Calculated properties

formula; system; theory; remark; result
single Ru adatom on α-cristobalite SiO2(101) with 2.4 OSiMe3 and 2.4 OH per nm²; adsorption only, no surface reaction; rev-vdW-DF2; "the same calculation in r2SCAN+rVV10 missed its lab check; rests on an intact structure that is metastable against reacting with the surface"; binding energy against the free atom (positive if bound) 1.07 eV
Zr on Ni's site in amorphous Ni50Zr50; mean over sites; PBEsol on r²SCAN geometries; "not checked against measurements; a learned potential made the glass; only 1 site gave a value; sites were chosen for an easy hop of the host's atom"; "binding energy to a neighbouring Ni vacancy (positive if they attract) -0.01 eV; barrier to hop into a neighbouring Ni vacancy 0.11 eV"
am-Ga₂O₃; O atom (neighbours Ga at 1.83 Å (which has 4 O), Ga at 1.86 Å (4 O), Ga at 1.92 Å (5 O)), quenched sample no. 5, free of defects; r²SCAN; "not checked against measurements; a learned potential made the glass"; initial-state O 1s binding-energy shift (relative to its element's mean in the defect-free film) 0.23 eV
the aqueous conversion of [Sc(H3SiO4)(OH)(H2O)4]⁺ (octahedral, singlet, ligand bound by 1 O, protonated at O ×3) to [Sc(H3SiO4)(OH)(H2O)6]⁺ (dodecahedral, singlet, ligand bound by 1 O, protonated at O ×3); "balanced by liquid water; ligand, in any protonation state: silicate"; ωB97M-V/SMD//B3LYP-D4 with no outer waters; "not checked against measurements; a structure keeps a stray imaginary mode"; standard Gibbs energy change at 25 °C 40.1 kJ/mol
amorphous InGaO_x (In/Ga = 2/1); "Ga atom (with a share of the trapped electrons; neighbours O at 1.86, 1.90, 2.04 and 2.17 Å; nearest metal In at 2.71 Å; 1.86 Å from the defect) at an O vacancy with one H 2.8 Å away (charge -1; as H on metal; the missing O was bonded to 2 In and 2 Ga; the metals nearest to the vacant site are In at 1.8 Å, Ga at 1.9 Å, In at 2.2 Å, Ga at 2.5 Å and Ga at 3.6 Å)"; r²SCAN; "such values missed their lab check; a learned potential made the glass; metals trap two of the electrons, and in HSE06 such forms are almost never as stable as charge +1; includes a lasting rearrangement of the glass"; "quadrupole coupling C_Q of ⁷¹Ga -18.1 MHz; field-gradient asymmetry η 0.80"
interstitial C beneath the TiN(100) surface; 1.4 × 10¹⁴ C atoms/cm², most stable position in the 2.15–4.3 Å depth range; rev-vdW-DF2; a host atom moved far off its site; "vibrational frequency of C in the fixed host (lowest of three modes) 457 cm⁻¹; vibrational frequency of C in the fixed host (middle of three modes) 563 cm⁻¹; vibrational frequency of C in the fixed host (highest of three modes) 903 cm⁻¹"
4H-SiC (P63mc) with V on 2.78% of the Si sites (1.3×10²¹ cm⁻³); periodic array of neutral dopants, site beside 4 C (quasi-cubic), at the undoped r2SCAN lattice, site symmetry m, no spin-orbit coupling; HSE06 on r²SCAN geometries; "not checked against measurements; another form is close in energy, and other methods may prefer it"; "magnetic moment per dopant 1 μB; magnetic moment on V 1.00 μB; magnetic moment on V's neighbors -0.09 μB"
a-InGaZnO₄ (low density, 5.53 g/cc); mean spectrum of 8 random O atoms, undefected host, quenched structure no. 8, broadening width 1 eV, energies corrected to reproduce the experimental peak in ZnO; r²SCAN with a full core hole; "such values missed their lab check; a learned potential made the glass"; "onset of the O K-edge absorption (where the cross-section reaches 0.25 Mb) 532.20 eV; centroid of the O K-edge absorption (over 528 to 548 eV) 538.60 eV; peak energy of the O K-edge absorption (the only peak) 535.0 eV"